Calculated properties

| crystal | system | functional | remark | result |
|---|---|---|---|---|
| supported Zn_3 cluster on 1L SnS₂ (1T polytype) | lowest form found, unreacted with the surface | PBEsol | the same calculation in r2SCAN+rVV10 missed its lab check; the flat form isn't level | energy per atom relative to the bulk metal 0.69 eV; binding energy per atom against free atoms (positive if bound) 0.90 eV |
| adsorbed Re cluster of size n = 5 on Ti(0001) | lowest form found, unreacted with the surface | PBEsol | the same calculation in r2SCAN+rVV10 missed its lab check; the program warned about an electronic state; the slab's magnetism may be an artefact | energy per atom relative to the bulk metal 0.94 eV; binding energy per atom against free atoms (positive if bound) 7.85 eV; energy to split into adsorbed clusters of 3 and 2 atoms 0.98 eV |
| a 3-atom Pd cluster on θ-TaN(0001), with a full layer of NH in the places of the next N | lowest form found, unreacted with the surface | r²SCAN+rVV10 | this method missed its lab check; the program warned about an electronic state; the slab's magnetism may be an artefact; this method wrongly makes the bulk metal magnetic; an idealized termination | energy per atom relative to the bulk metal 2.38 eV |
| Mg_2 on unpassivated Si(100) p(2×2) (buckled-dimer reconstruction) | lowest form found, unreacted with the surface | r²SCAN+rVV10 | this method missed its lab check | energy per atom relative to the bulk metal -0.34 eV; binding energy per atom against free atoms (positive if bound) 2.15 eV |
| Pd_5/α-cristobalite SiO₂(101), F coverage 4.9 per nm² | lowest form found, unreacted with the surface | PBEsol | the same calculation in r2SCAN+rVV10 missed its lab check | energy per atom relative to the bulk metal 2.24 eV; binding energy per atom against free atoms (positive if bound) 2.20 eV |
| a 6-atom Pd cluster on hydroxylated monoclinic HfO2(-111), with 2.3 terminal OH and 2.3 bridging OH per nm² | lowest form found, unreacted with the surface | r²SCAN+rVV10 | this method missed its lab check; this method wrongly makes the bulk metal magnetic | energy per atom relative to the bulk metal 1.46 eV |
| a 4-atom Pd cluster on Ir(111) | lowest form found, unreacted with the surface | r²SCAN+rVV10 | this method missed its lab check; this method wrongly makes the bulk metal magnetic | energy per atom relative to the bulk metal 0.20 eV |
| a 5-atom Re cluster on bare GaN(10-10) | lowest form found, unreacted with the surface | PBEsol | the same calculation in r2SCAN+rVV10 missed its lab check; a larger cell may hold a lower, longer shape; the program warned about an electronic state | energy per atom relative to the bulk metal 2.86 eV; binding energy per atom against free atoms (positive if bound) 5.93 eV |